Simulation summary

- C dangling bond with three Si back-bonds and added SH near the SiO2 interface on the polar faces of 4H-SiC, 1.0 Å into the 4H-SiC from interface 2, the C face, (000-1), of 4H-SiC against SiO2: r2SCAN (remark: one site in one model; shallow levels aren't counted; a lower structure may be missing; its depth differs with its charge) lowest-energy charge state throughout the 4H-SiC gap 0.00 e
- substitutional B at the Si dangling-bond site (three C neighbours) near the interface between Al2O3 and 4H-SiC(0001), 0.9 Å into the 4H-SiC from interface 1, the Si face, (0001), of 4H-SiC against Al2O3: HSE06 (remark: one site in one model; shallow levels aren't counted) lowest-energy charge state throughout the 4H-SiC gap 0.00 e